Computed values

DD-RSH-CAM predicts that the In_Cd defect in monoclinic Cd2MnSbO6 [No. 12] (sublattice concentration 1/8) (remark: not the ground state; doubtful: the cell's symmetry or starting geometry may have kept it from a lower structure) has a largest spin moment on one atom of 4.050 μB.
HSE predicts that the Se_Br defect (site 2 of 2) in orthorhombic Fr5AuBr4 [No. 69] (sublattice concentration 1/12) (remark: doubtful: two programs disagree under PBEsol) has a largest spin moment on one atom of 0.883 μB.
SCAN+rVV10 gives tetragonal MgMnSe2 [No. 115] a largest spin moment on one atom of 4.432 μB.
r²SCAN+rVV10 predicts that orthorhombic LaCrS3 [No. 62] has a largest spin moment on one atom of 2.880 μB.